First-principles data

MgHgS2 (space group Cm); r2SCAN shifted to the HSE06 gap; calculated onset above band gap: 0.10 eV; onset of direct absorption at 10 per μm: 3.42 eV; direct absorption at 589 nm: 0.00 per μm; efficiency of an ideal solar cell 0.5 μm thick by direct absorption: 9.8 %
BaSr7Mn2Ti6O24 (space group Amm2); r2SCAN+U shifted to the HSE06 gap; calculated onset above band gap: 0.42 eV; onset of direct absorption at 10 per μm: 3.64 eV; direct absorption at 589 nm: 0.00 per μm; efficiency of an ideal solar cell 0.5 μm thick by direct absorption: 8.0 %